First-principles data

Os impurity in NbN (No. 187) (Δμ$_{i}$ ≤ 0 and vacancy E$_{f}$ ≥ 0 as the only bounds on the rich limits, no limits from other compounds) was studied in RPBE on r2SCAN geometries (remark: the same calculation in r2SCAN missed its lab check), where its Q (V_Nb mechanism, equilibrium, Nb-rich, from the most stable site) equals 5.16 eV and its equilibrium activation energy Q for diffusion via Nb vacancies in the N-rich limit, measured from its lowest-energy site equals 3.25 eV. Within RPBE on r2SCAN geometries, Fe impurity in Nb$_{4}$N$_{3}$ (No. 139) (Δμ$_{i}$ ≤ 0 and vacancy E$_{f}$ ≥ 0 as the only bounds on the rich limits, no limits from other compounds) (remark: the same calculation in r2SCAN missed its lab check) is found to have a Q (V_Nb mechanism, equilibrium, Nb-rich, from the most stable site) of 4.39 eV and an equilibrium activation energy Q for diffusion via Nb vacancies in the N-rich limit, measured from its lowest-energy site of 3.02 eV.